{"compound": "OH-terminated amorphous InGaZnO₄ (6.9 OH nm⁻²)", "system": "band of the twist of CH2 bonded to C and N (mixed with the wag of CH2 bonded to C and N; the higher in wavenumber of 2 such; one mode per cell) at the reacting site before the step O-SiH2(NEt2)* + H2O → O-SiH2(OH)* + HNEt2 (earlier: SiH2(NEt2)2 binds at O-H and loses NEt2 as HNEt2), 1.2 nm² surface cell", "method": "r2SCAN+rVV10", "remark": "one small patch, and a learned potential made the glass", "share of the named motion in the band [%]": 54}
{"compound": "SiH₂Cl₂* → SiHCl₂* + H* on Cl-precovered Ni/Si-terminated NiSi(111) (6.9 Cl/nm²)", "system": "supercell area of 1.16 nm²", "method": "harmonic transition-state theory on r2SCAN+rVV10//rev-vdW-DF2", "remark": "the same calculation in rev-vdW-DF2 missed its lab check on clean surfaces' barriers; the layer rearranges into a higher form than its reference, and a lower one may exist", "log10 of the backward rate constant in s⁻¹ (300 °C, per site at unit coverages)": 7.4}
{"compound": "cubic Y₂O₃", "system": "hafnium–silicon defect pair (HfY–SiY), C1 geometry, q = 0", "method": "r2SCAN meta-GGA", "mean distance from Si to 3 O neighbours (for the defect's Si) [Å]": 1.702, "net spin moment [μB]": 0}
{"compound": "gaseous CrO(NH2)(OH)Cl2", "method": "ωB97M-V//ωB97X-D3(BJ)", "remark": "spin-contaminated; hybrids probably favor this open-shell state too much", "ground-state spin multiplicity": 1}
{"compound": "Al", "space_group": "Fm3̄m, no. 225", "system": "random distribution of Pt on the Al sublattice, N_defects/N_sites = 2.9/100", "method": "DFT (PBEsol)", "root-mean-square displacement of the atoms from their lattice sites [Å]": 0.05, "largest principal strain against the perfect crystal at equal volume (in any cell, uncertain by up to 2 points) [%]": 0.9}
{"compound": "amorphous ternary oxide containing indium and zinc in a mole ratio of 1 to 5", "system": "O atom (bonded to 1 In and 3 Zn; 3.79 Å from the defect) at interstitial H (charge -1; as a hydroxyl; nearest metals Zn at 2.5 Å, Zn at 2.5 Å, Zn at 2.5 Å, Zn at 2.6 Å and Zn at 3.1 Å)", "method": "LAK on r2SCAN geometries", "remark": "such values missed their lab check; a learned potential made the glass; it may ionize in a larger cell; metals trap two of the electrons, and in HSE06 such forms are almost never as stable as charge +1", "quadrupole coupling C_Q of ¹⁷O [MHz]": -2.30}
{"compound": "Ge-substituted Hf₀.₇₅Zr₀.₂₅O₂ with the tetragonal P42/nmc structure and an Ge cation fraction of 3.12%", "system": "fully relaxed Hf₂₃Zr₈GeO₆₄ supercell, one special quasi-random structure", "method": "DFT-LDA", "remark": "not checked against measurements", "shortest edge of the pseudocubic cell [Å]": 5.008, "middle edge of the pseudocubic cell [Å]": 5.009, "longest edge of the pseudocubic cell [Å]": 5.096}
{"compound": "isolated slab with 6 metal-atom layers built from bulk P21/c Hf₀.₅Zr₀.₅O₂ in the (1̄11) orientation", "system": "Hf and Zr in alternate planes, bare, doped with 1 La for Hf and 1 F for O per 44 Å² cell, dopants in the outermost cation layer", "method": "r2SCAN on r2SCAN+rVV10 geometries", "remark": "not checked against measurements", "solution energy (taking up hexagonal La2O3 and HF and giving off monoclinic HfO2 and H2O) [eV per La]": -2.357, "change on doping in the vacuum-level step (face near the dopants minus far face) [eV]": -0.91}
{"compound": "RhAl", "space_group": "Pm3̄m, no. 221", "system": "rhodium-site gold (AuRh)", "method": "r2SCAN meta-GGA", "Bader charge of Au [e]": -1.92, "magnetic moment of Au [μB]": 0, "relaxation volume [Å³]": 5.6, "shortest Au-Al distance [Å]": 2.65, "shortest Au-Rh distance [Å]": 2.98}
{"compound": "MgO", "space_group": "Fm-3m", "system": "Li on Mg's site next to N on O's site, charge -1, spin 1/2, about C4v symmetry, nucleus: O with 1 Li at 2.04 Å and 5 Mg at 2.04 to 2.08 Å, 4.27 Å from the atom with the most spin", "method": "DD-PBE0 on HSE06 geometries", "isotropic ¹⁷O hyperfine coupling a [MHz]": -0.41, "axial ¹⁷O hyperfine coupling b (A∥ = a + 2b) [MHz]": -0.27, "quadrupole coupling eQVzz/h of ¹⁷O [MHz]": 0.61, "net spin on the atom (in its Voronoi cell) [electrons]": 0.001}
{"compound": "the product complex of the gas-phase ligand exchange ZrHF3 + SiH4 → ZrH2F2 + SiH3F", "system": "singlet", "method": "ωB97M-V//ωB97X-D3(BJ)", "remark": "not checked against measurements", "enthalpy at 298 K relative to the separated reactants [kJ/mol]": 66.3}
{"compound": "baddeleyite (ZrO₂)", "system": "zirconium-site cadmium (CdZr), spin state with total moment 0 μB for defect charge 0 and 1 μB for defect charge -1", "method": "HISS", "remark": "a lower electronic state was found; one charge is never the lowest (negative U); such values missed their lab check", "relaxation energy (charge 0, from the geometry of charge -1) [eV]": 3.34}
{"compound": "otherwise clean Si0.25Ge0.75(001)-2×1", "system": "band of the bend of SiH bonded to two Ge and Si (the lower in wavenumber of 2 such; one mode per cell) at the reacting site before the step Cl* + H* → HCl(g) (at neighbouring atoms of two dimers in one row (Si-Cl and Si-H)), 2.5 nm² surface cell", "method": "r2SCAN+rVV10", "harmonic wavenumber [cm-1]": 572, "harmonic wavenumber with D in place of H [cm-1]": 424}
{"compound": "unpassivated (101̄0) face of wurtzite ZnO", "system": "ordered monolayer of the thiol C6H6S (R-SH → RS* + H*, R = phenyl, H* on a surface anion), grafting density 3.98 molecules/nm², 2 per simulation cell", "method": "BEEF-vdW on rev-vdW-DF2 geometries", "remark": "this kind of calculation missed its lab check; such changes were mostly too negative", "change in work function on coating (the step in the vacuum level, with no band bending) [eV]": -0.74}
{"compound": "zinc-blende GaP", "system": "oxygen–zinc defect pair (OP–ZnGa), charge -1, spin 1/2, about Cs symmetry, nucleus: P with 4 Ga at 2.35 to 2.38 Å, 2.38 Å from the atom with the most spin, mean of 2 alike", "method": "r2SCAN on HSE06 geometries", "remark": "this charge is never the stable one", "net spin on the atom (in its Voronoi cell) [electrons]": 0.059}
{"compound": "gaseous HfMeF2", "system": "name: difluoro(methyl)hafnium", "method": "binary-encounter-Bethe (BEB) theory on G0W0 levels//ωB97X-D3(BJ)", "remark": "not checked against measurements", "peak total electron-impact ionization cross section [Å²]": 10.1, "electron energy at the peak of the ionization cross section [eV]": 84}
{"compound": "Mg₃CdTe₄", "space_group": "P4̄3m, no. 215", "system": "interstitial aluminum atom (Alᵢ), chemically ordered alloy", "method": "r2SCAN+rVV10", "Bader charge of the Al atom (defect charge +3) [e]": 2.01, "Bader charge of the Al atom (defect charge +1) [e]": 0.42, "Bader charge of the Al atom (defect charge 0) [e]": 0.43, "Bader charge of the Al atom (defect charge -1) [e]": 0.50}
{"compound": "hydroxylated α-Al₂O₃(0001) (15.3 bridging OH/nm²)", "system": "band of the rock of CH3 bonded to Al (the higher in wavenumber of 2 such; 2 modes per cell) at the reacting site after the step O-SiMe3* + AlMe3 → O-AlMe2* + SiMe4 (earlier: SiMe3(NMe2) binds at O-H and loses NMe2 as HNMe2), 1.4 nm² surface cell", "method": "DFT (PBEsol)", "remark": "not checked against measurements; the product may have lower forms; rough, from few k-points", "infrared intensity (per cell, summed over both in-plane directions) [km/mol]": 410}
{"compound": "m-HfO₂", "system": "titanium–nitrogen defect pair (Ti_Hf–Nᵢ), spin state with total moment 1 μB for defect charge +2 and 0 μB for defect charge +1", "method": "r2SCAN meta-GGA", "remark": "a lower electronic state was found; other motions may carry the capture; from an extrapolated curve; such barriers missed their lab check, and real ones can be far lower", "Marcus capture barrier (electron capture at charge +2) [eV]": 0.36}
{"compound": "the aqueous cleavage of the Zr-O bond of Zr(OH)3-OZr(OH)3 (a cluster model of ZrO2) by water", "system": "6 further explicit waters, in pure water, hydrolysis", "method": "PBE0-D3(BJ)/SMD//B3LYP-D4", "remark": "this method missed its lab check; the metal has fewer neighbors than in many solids, so may react far more easily than its film; the metal may hold too few waters; ωB97M-V's barriers on metals are below measured ones; forms with a further bridge, which can be much lower, were left out", "Gibbs energy barrier at 25 °C (largest rise from the reactants or any minimum reached first) [kJ/mol]": 36.4, "log10 of the Eyring rate per bond in s⁻¹ (25 °C, in pure water)": 6.4}
{"compound": "3C-SiC", "space_group": "F-43m", "system": "Al on Si's site next to B on Si's site, 3C polytype, charge -1, spin 1/2, about Cs symmetry, nucleus: C with 1 B at 1.86 Å and 3 Si at 1.88 to 1.89 Å, 2.74 Å from the atom with the most spin", "method": "r2SCAN on HSE06 geometries", "net spin on the atom (in its Voronoi cell) [electrons]": 0.148}
{"compound": "SiH3 adsorbed on Si-terminated tetragonal MoSi2(112) precovered with 3.6 (Cp) per nm²", "system": "supercell area of 1.65 nm²", "method": "r2SCAN+rVV10//rev-vdW-DF2", "remark": "the same calculation in rev-vdW-DF2 missed its lab check on clean surfaces; the layer rearranges into a higher form than its reference, and a lower one may exist; the search may have missed a lower arrangement of the layer; the clean surface's cell may differ in width", "change in adsorption energy from the clean surface (positive if weaker) [eV]": 0.45}
{"compound": "β-Ga2O3 (C2/m) with Se on 5.56% of the O sites (3.2×10²¹ cm⁻³)", "system": "periodic array of neutral dopants, site beside 3 Ga (1 of them tetrahedral), at the undoped r2SCAN lattice, no spin-orbit coupling", "method": "TASK on r2SCAN geometries", "remark": "not checked against measurements; the valence band edge is ill-defined", "calculated mean energy of the Se p level in the gap (above the valence band edge) [eV]": 0.78, "calculated bottom of the Se p level in the gap (above the valence band edge) [eV]": 0.05, "calculated top of the Se p level in the gap (above the valence band edge) [eV]": 1.29, "filling of the Se p level in the gap [%]": 100, "share on Se of the Se p level in the gap [%]": 36}
{"compound": "gas-phase dissociative electron attachment e⁻ + S(OH)(OtBu) → S(OtBu) + OH⁻", "method": "B2GP-PLYP-D3(BJ)//ωB97X-D3(BJ)", "remark": "not checked against measurements", "thermochemical threshold energy at 0 K [eV]": 1.25}
{"compound": "H-covered Ge(001)-2×1", "system": "reaction Si3H8(g) + H* → SiH3* + Si2H6(g) (exchange with a surface group; the two bonds swap partners) at a surface Sn atom next to Ge, 2.56 nm² supercell", "method": "ωB97M-V//r2SCAN+rVV10 with a CCSD(T) cluster correction", "remark": "not checked against measurements", "activation barrier (from the adsorbed state) [eV]": 2.03, "transition-state energy (relative to the separated reactants) [eV]": 1.44, "reverse barrier (from the adsorbed products) [eV]": 2.29, "overall barrier (largest rise from any state to a later one, desorption included) [eV]": 2.03}
{"compound": "polar orthorhombic (Pca21) HfO2 with Be on 3.12% of the cation sites and compensating vacancies on 1.56% of the O sites", "system": "(111) film at -2% biaxial strain, one quasi-random Hf31BeO63 cell, uniform polarization reversal through the tetragonal structure", "method": "DFT-LDA", "remark": "not checked against measurements; the tetragonal structure is distorted", "switching barrier [meV per formula unit]": 48.7, "energy of the reversed state relative to the start, with the dopants left in place [meV per formula unit]": -2.6, "spontaneous polarization (half the charge switched along c) [μC/cm²]": 56.6}
{"compound": "Hf", "space_group": "P6₃/mmc, no. 194", "system": "(101̄1) slab, 17.0 Å thick slab, relaxed (1×1) surface, cleaved between atomic layers 2.02 Å apart, Hf atom 0.39 Å below the topmost atom", "method": "r2SCAN meta-GGA", "remark": "r2SCAN probably overstates the clean faces' magnetism", "outward displacement from the bulk site [Å]": -0.08, "lateral displacement from the bulk site [Å]": 0.08, "Bader charge [e]": 0.06, "shortest Hf-Hf distance [Å]": 3.066, "atomic magnetic moment [μB]": 0.17}
{"compound": "low-density a-SiO₂", "system": "reaction Si-O + NH3 → Si-NH2 + H-O of one molecule with one Si-O bond, at a typical Si–O–Si linkage of 136°, breaking bond 1.63 Å, target Si bonded to 4 O, leaving O to 2 Si", "method": "r2SCAN+rVV10", "remark": "barely checked against measurements; the glass is a bond-switching model; probably about 0.2 eV too low, to judge by coupled cluster on molecules", "transition-state energy (relative to the free gas and the empty glass) [eV]": 1.63, "activation barrier (from the molecule's lowest state beside the bond) [eV]": 1.69}
{"compound": "beta-Si3N4", "space_group": "P63/m", "system": "Al on Si's site next to B on Si's site, charge -1, spin 1/2, about Cs symmetry, nucleus: Si with 4 N at 1.73 to 1.74 Å, 3.39 Å from the atom with the most spin, mean of 2 alike", "method": "PBEsol on HSE06 geometries", "net spin on the atom (in its Voronoi cell) [electrons]": 0.001}
{"compound": "one Mg atom filling a single Zr vacancy 4.6 Å beneath the Si-terminated (021) facet of ZrSi₂", "system": "in the c < a < b setting", "method": "BEEF-vdW on rescaled rev-vdW-DF2 geometries", "remark": "the same calculation in rev-vdW-DF2 missed its lab check on pure metals", "substitution energy (Mg taken from solid Mg, Zr returned to solid Zr) [eV]": 3.09}
{"compound": "ferroelectric LiTaO3", "space_group": "R3c", "system": "Au on Ta's site", "method": "DD-RSH-CAM", "remark": "spin-orbit coupling matters here, and is left out; less sure for a partly filled d or f shell; a charge may not be stable", "transition level above valence band (+1/0) [eV]": 1.94, "transition level below conduction band (+1/0) [eV]": 4.60, "transition level above valence band (0/-1) [eV]": 3.19, "transition level below conduction band (0/-1) [eV]": 3.35, "transition level above valence band (-1/-2) [eV]": 3.20, "transition level below conduction band (-1/-2) [eV]": 3.34}
{"compound": "amorphous In-Zn oxide (In:Zn = 1:3)", "system": "O atom (neighbours Zn at 1.86 Å (which has 3 O), Zn at 1.95 Å (4 O), Zn at 2.02 Å (4 O), Zn at 2.12 Å (5 O); 2.69 Å from the defect) at an O vacancy (charge +2; the missing O was bonded to 1 In and 3 Zn; nearest metals Zn at 2.2 Å, Zn at 2.4 Å, Zn at 2.4 Å, In at 2.6 Å and Zn at 3.1 Å), 1 eV broadening, energy scale calibrated to ZnO's measured peak", "method": "r2SCAN with a full core hole", "remark": "not checked against measurements; a learned potential made the glass", "peak cross-section of the O K-edge absorption (1st of 5 peaks) [Mb]": 0.97, "peak cross-section of the O K-edge absorption (2nd of 5 peaks) [Mb]": 0.63, "peak cross-section of the O K-edge absorption (3rd of 5 peaks) [Mb]": 0.54, "peak cross-section of the O K-edge absorption (4th of 5 peaks) [Mb]": 0.63, "peak cross-section of the O K-edge absorption (5th of 5 peaks) [Mb]": 0.60}